Formula; Space group; System; Functional; Remark; Result; measured
Cu; Fm-3m; (132) surface, unreconstructed, vicinal to (111); DFT-PBEsol; not checked against measurements; surface energy 1.9 J/m2; Cu (fcc, Fm-3m): mean surface energy 1.75 J/m²
a free-standing (101) film of 6 cation layers cut from rutile (P42/mnm) SnO2; -; with 1 × (O replaced by 2 Cl) on each face per 27 Å² cell; one-shot HSE06 on r²SCAN+rVV10 orbitals and geometries; not checked against measurements; "surface energy (mean of both faces, relative to the crystal and free HCl and H2O at 0 K) 0.8 J/m2; energy relative to the bulk rutile (P42/mnm) phase and free HCl and H2O at 0 K 236.1 meV per cation; energy change from the bare film (per O replaced by 2 Cl, taking up HCl and giving off H2O, negative if favorable) -1.367 eV; change in ionisation energy from the bare film (from the bulk band edge, mean of both faces) 0.67 eV"; -
suspended 6-cation-layer-thick TiO2 membrane cut parallel to the (001) plane of anatase (I41/amd); -; 2×2 surface unit cell, area 57 Å², H2O adsorbed on both sides, 8 on each; r²SCAN+rVV10; this method missed its lab check; "surface energy (mean of both faces, relative to the crystal and free H2O at 0 K) -0.9 J/m2; energy change from the bare film (per H2O taken up, negative if favorable) -1.026 eV"; -
free-standing (01-11) film of 6 cation layers cut from hexagonal (P-3m1) La2O3; -; 3.9 × 3.9 × 6.1 Å cell setting, bare surfaces, lateral lattice parameters relaxed, areas from the unrelaxed slab; r²SCAN on r²SCAN+rVV10 geometries; not checked against measurements; "surface energy (mean of both faces) 0.7 J/m2; energy relative to the bulk hexagonal (P-3m1) phase 209.6 meV per cation; magnitude of the difference between its faces' vacuum levels 0.00 eV"; -
a free-standing (111) film of 5 cation layers cut from monoclinic (P21/c) Hf0.5Zr0.5O2; -; Hf and Zr in alternate planes, with 1 NH3 taken up on each face per 49 Å² cell; one-shot HSE06 on r²SCAN+rVV10 orbitals and geometries; not checked against measurements; "surface energy (mean of both faces, relative to the crystal and free NH3 at 0 K) 0.9 J/m2; energy relative to the bulk monoclinic (P21/c) phase and free NH3 at 0 K 266.2 meV per cation; energy change from the bare film (per NH3 taken up, negative if favorable) -1.294 eV"; -
free-standing (110) film of 14 cation layers cut from zinc blende (F-43m) ZnO; -; indices defined for lattice constants 4.5, 4.5, 4.5 Å, nothing adsorbed; PBEsol on r²SCAN+rVV10 geometries; not checked against measurements; "surface energy (mean of both faces) 1.0 J/m2; energy relative to the bulk wurtzite (P63mc) phase 148.6 meV per cation; energy of the crystal that it was cut from relative to the bulk wurtzite (P63mc) phase 13.9 meV per cation; magnitude of the difference between its faces' vacuum levels 0.00 eV"; -
titanium silicide (TiSi); #62; (110) surface plane, outer planes as cut: Ti/Ti/Si/Si at depths of 0.0/0.5/0.9/1.2 Å, axes: 6.5 × 3.6 × 5.0 Å; rev-vdW-DF2; not checked against measurements; "surface energy (at mid-range chemical potentials) 2.6 J/m2; surface energy (Si-poor limit) 2.5 J/m2; surface energy (Si-rich limit) 2.6 J/m2"; -
tantalum silicide (TaSi2); #181; (10-11) surface plane, outer planes as cut: Si/Si/Si/TaSi at depths of 0.0/0.1/0.7/1.2 Å; r²SCAN+rVV10//rev-vdW-DF2; not checked against measurements; surface energy (at mid-range chemical potentials) 2.4 J/m2; -
NbAl3; I4/mmm; (101) surface, outer planes as cut: Al/Al/Al/Nb at depths of 0.0/0.9/1.8/2.6 Å, axes: 3.8 × 3.8 × 8.6 Å; optB88-vdW//rev-vdW-DF2; not checked against measurements; surface energy (at mid-range chemical potentials) 1.8 J/m2; -
free-standing (110) slab of monoclinic (P21/c) HfO2 with 8 cation layers; -; NH3 adsorbed on both faces, 1 per 38 Å² on each; r²SCAN on r²SCAN+rVV10 geometries; not checked against measurements; "surface energy (mean of both faces, relative to the crystal and free NH3 at 0 K) 1.0 J/m2; energy relative to the bulk monoclinic (P21/c) phase and free NH3 at 0 K 303.1 meV per cation; energy change from the bare film (per NH3 taken up, negative if favorable) -1.505 eV"; -
isolated slab with 8 metal-atom layers built from bulk Fm-3m ZrO2 in the (111) orientation; -; bare slab, symmetry preserved; PBEsol on r²SCAN+rVV10 geometries; "not checked against measurements; keeps its phase only while its symmetry is held"; "surface energy (mean of both faces) 1.0 J/m2; energy relative to the bulk monoclinic (P21/c) phase 321.0 meV per cation; magnitude of the difference between its faces' vacuum levels 0.00 eV"; -
Rh; Fm-3m; (557) surface, unreconstructed, vicinal to (111); r²SCAN+rVV10 on rescaled PBEsol geometries; "not checked against measurements; run without spin, though a magnetic state lies lower"; surface energy 2.8 J/m2; -
substrate-free (100) film of beta-Ga2O3 (C2/m) made up of 6 cationic layers; -; 1 H2O adsorbed per side per 35 Å², (2×1) surface unit cell, indices of the 12.2 × 3.0 × 5.8 Å bulk cell; PBEsol on r²SCAN+rVV10 geometries; the same calculation in r2SCAN+rVV10 missed its lab check; "surface energy (mean of both faces, relative to the crystal and free H2O at 0 K) 0.3 J/m2; energy change from the bare film (per H2O taken up, negative if favorable) -0.654 eV"; -
(433)-oriented Mo surface; #229; off-cut from (211), not reconstructed; DFT-PBEsol; not checked against measurements; surface energy 3.4 J/m2; Mo (Im-3m): mean surface energy 2.6 J/m²
a free-standing (10-10) film of 8 cation layers cut from wurtzite (P63mc) AlN; -; bare; one-shot HSE06 on r²SCAN+rVV10 orbitals and geometries; not checked against measurements; "surface energy (mean of both faces) 2.4 J/m2; energy relative to the bulk wurtzite (P63mc) phase 284.4 meV per cation"; -
tungsten silicide (WSi2); #139; (211) surface plane, outer planes as cut: Si/W/Si/Si at depths of 0.0/0.5/1.0/1.4 Å, axes: 3.2 × 3.2 × 7.9 Å; RPBE//rev-vdW-DF2; not checked against measurements; surface energy 2.1 J/m2; -
hafnium silicide (HfSi); #62; (110) surface plane, outer planes as cut: Si/Hf/Hf/Si at depths of 0.0/0.4/0.9/1.4 Å, axes: 6.9 × 3.8 × 5.2 Å; r²SCAN+rVV10//rev-vdW-DF2; not checked against measurements; surface energy 2.2 J/m2; -
(210)-oriented intermetallic PdAl surface; #198; outer planes as cut: AlPd/Pd/Al/Al at depths of 0.0/0.2/0.3/0.4 Å; optB88-vdW//rev-vdW-DF2; not checked against measurements; surface energy 1.6 J/m2; -
cobalt silicide (CoSi); #198; (110) surface plane, outer planes as cut: Si/CoSi/Co/Co at depths of 0.0/0.6/1.2/1.5 Å; RPBE//rev-vdW-DF2; not checked against measurements; surface energy 1.8 J/m2; -
free-standing α-Al2O3 in the corundum structure (R-3c, (0001) slab, thickness = 8 cation layers); -; indices defined for lattice constants 4.8, 4.8, 13.0 Å, nothing adsorbed; PBEsol on r²SCAN+rVV10 geometries; not checked against measurements; "surface energy (mean of both faces) 1.9 J/m2; energy relative to the bulk α (corundum, R-3c) phase 282.4 meV per cation; magnitude of the difference between its faces' vacuum levels 0.00 eV"; -
RuAl; Pm-3m; (5 -1 1) surface, unreconstructed, vicinal to Al-ended (100), second lowest-energy edge termination in PBEsol at midway chemical potentials, whose least coordinated atom is Al with 4 neighbours, with 1 more Al atom per period than the crystal and its terraces would have; r²SCAN+rVV10 on rescaled PBEsol geometries; not checked against measurements; surface energy (chemical potentials midway between the pure elements' limits) 2.2 J/m2; -
Mo3Al; Pm-3n; (211) surface, outer planes as cut: Mo2/Mo2/Al2Mo2/Mo2 at depths of 0.0/1.0/1.5/2.0 Å; RPBE//rev-vdW-DF2; not checked against measurements; surface energy (at mid-range chemical potentials) 3.0 J/m2; -
(0001)-oriented Ti surface; #194; non-reconstructed; RPBE on rescaled PBEsol geometries; not checked against measurements; surface energy 1.8 J/m2; Ti (Im-3m): mean surface energy 1.7 J/m² (high temperature, near melting point)
(2-1-10)-oriented Ru surface; #194; non-reconstructed, misoriented from (10-10), terraces capped by a narrowly spaced plane pair, second most energetically favorable edge termination at the PBEsol level, its lowest-coordination site being Ru with 5 nearest neighbors; DFT-PBEsol; not checked against measurements; surface energy 4.0 J/m2; -